DFT results

With rev-vdW-DF2, we obtain for the reaction SiF* + H* → HF* + Si* on Si-terminated MnP-type RhSi(011) (axes b < a < c) (remark: this method missed its lab check) an activation barrier from the separately adsorbed reactants of 1.82 eV.
Calculations on CH3NC(CH3)NC* + O* → CH2NC(CH3)NC* + OH* on Ru(10-15) with optB88-vdW//rev-vdW-DF2 (remark: the same calculation in rev-vdW-DF2 missed its lab check) yield an activation barrier from the separately adsorbed reactants of 1.57 eV.
With optB88-vdW//rev-vdW-DF2, we obtain for the reaction Rh(EtCp)(chd)* + O* → Rh(chd)* + cyclo[C(CH2CH3)(O)CHCHCHCH]* on Rh(111) (chd: 1,3-cyclohexadiene) (remark: the same calculation in rev-vdW-DF2 missed its lab check; the path may rise further; a lower path, on which other bonds change too, may exist; only an estimate, as no saddle converged) an activation barrier from the separately adsorbed reactants of 0.77 eV.
With rev-vdW-DF2, we obtain for the Al(CH3)3Cl* + Rh(PF3)2* → Rh(CH3)(PF3)2* + Al(CH3)2Cl* step on the (110) surface of RhAl with mixed Al/Rh termination (remark: this method missed its lab check; a pose with a barely broken bond is lower; only an estimate, as no saddle converged; further bonds break past the saddle) an activation barrier from the separately adsorbed reactants of 1.34 eV.
Calculations on the reaction SiN(CH3)2* + H* → HN(CH3)2* + Si* on Si-terminated hexagonal MoSi2(10-11) with rev-vdW-DF2 (remark: this method missed its lab check; the saddle is only one stage's, and another may be higher; DFT didn't follow the whole path) yield an activation barrier from the separately adsorbed reactants of 1.30 eV.
Calculations on the reaction H2O* + F* → HF* + OH* on Al-terminated θ-CuAl2(001) with rev-vdW-DF2 (remark: this method missed its lab check; a lower minimum lies just before the saddle) yield an activation barrier from the separately adsorbed reactants of 0.67 eV.
Calculations on CHC* + O* → C2* + OH* on Cu(111) with rev-vdW-DF2 (remark: this method missed its lab check) yield an activation barrier from the separately adsorbed reactants of 0.89 eV.
Calculations on the reaction AlF* + H* → Al* + HF* on Al-terminated γ-TiAl(110) with r2SCAN+rVV10//rev-vdW-DF2 (remark: the same calculation in rev-vdW-DF2 missed its lab check; the saddle has no imaginary mode on a rigid slab; the slab's lower magnetic state isn't used) yield an activation barrier from the separately adsorbed reactants of 2.91 eV.
With RPBE//rev-vdW-DF2, we obtain for CH3C* + O* → CH2C* + OH* on Ir(211) an activation barrier from the separately adsorbed reactants of 1.64 eV.
Calculations on CH3CH* + O* → CH2CH* + OH* on Mo(111) with r2SCAN+rVV10//rev-vdW-DF2 (remark: the same calculation in rev-vdW-DF2 missed its lab check) yield an activation barrier from the separately adsorbed reactants of 0.95 eV.
Calculations on MoNF4* + H* → MoNF3* + HF* on the Mo/N-terminated β-Mo2N(001) surface with r2SCAN+rVV10//rev-vdW-DF2 (remark: the same calculation in rev-vdW-DF2 missed its lab check) yield an activation barrier from the separately adsorbed reactants of 1.72 eV.
Calculations on the reaction Ni(dmap)2* + O* → Ni(CH3N(CH2)CH2CH(CH3)O)(dmap)* + OH* on Ni(111) (dmap: 1-dimethylamino-2-propoxide) with RPBE//rev-vdW-DF2 yield an activation barrier from the separately adsorbed reactants of 1.69 eV.
Calculations on the reaction Ti(CH3CH(CH3)O)4* + H* → Ti(CH3CH(CH3)O)3* + CH3CH(CH3)OH* on N/Ti-terminated TiN(100) with r2SCAN+rVV10//rev-vdW-DF2 (remark: the same calculation in rev-vdW-DF2 missed its lab check; the saddle is only one stage's, and another may be higher; DFT didn't follow the whole path) yield an activation barrier from the separately adsorbed reactants of 2.01 eV.
Calculations on the reaction WF2* + H* → WF* + HF* on W(110) with r2SCAN+rVV10//rev-vdW-DF2 (remark: the same calculation in rev-vdW-DF2 missed its lab check; only an estimate, as no saddle converged) yield an activation barrier from the separately adsorbed reactants of 2.12 eV.
Calculations on the reaction SiH4* + Cl* → SiH3* + HCl* on Si-terminated C54-TiSi2(111) with rev-vdW-DF2 (remark: this method missed its lab check; a pose with a barely broken bond is lower) yield an activation barrier from the separately adsorbed reactants of 0.90 eV.